{"formula": "trigonal SnSi5C6", "sg": "P3m1, #156", "xc": "PBE", "calculated band gap [eV]": 0.8}
{"formula": "La2PbSiO6", "sg": "I4/m", "xc": "PBE", "calculated band gap [eV]": 1.9}
{"formula": "orthorhombic Sr2CaTi3O9", "sg": "Cmmm, #65", "xc": "LDA", "ΔEf [eV atom⁻¹]": -3.6}
{"formula": "Ta2W3", "sg": "C2/m", "xc": "r²SCAN", "DOS within ~0.2 eV of EF [states/eV per atom]": 0.526}
{"formula": "Sc3InN4", "sg": "P21/m", "case": "-1.5% uniaxial strain along [100]", "xc": "SCAN", "calculated direct band gap [eV]": 1.238}
{"formula": "trigonal Cd2AsCl", "sg": "P3m1, #156", "case": "under an applied pressure of 3 GPa", "xc": "PBE", "volume [A^3/atom]": 26}
{"formula": "Mn2Fe3Ni5", "sg": "P2/m", "case": "+1.5% biaxial strain in the (001) plane", "xc": "PBE", "calculated band gap [eV]": 0.0}
{"formula": "Al5BN6", "sg": "P3m1", "xc": "HSE06", "calculated band gap [eV]": 5.5}
{"formula": "Zr2InC MAX phase", "xc": "PET-OMat-S (machine-learned potential)", "volume [A^3/atom]": 19}
{"formula": "orthorhombic NaAsF4", "sg": "Cmcm, #63", "xc": "LDA", "remark": "doubtful: it includes the strain energy of another functional's geometry", "ΔEf [eV atom⁻¹]": -2.5}
{"formula": "Pt2ZnAg", "sg": "P4/mmm", "case": "-2% biaxial strain in the (001) plane", "xc": "MACE-MPA-0 (machine-learned potential)", "softest optical mode frequency at q = 0 (negative if unstable) [1/cm]": 90.84}
{"formula": "InAl2Sb3", "sg": "P3m1", "xc": "PBEsol", "volume [A^3/atom]": 31}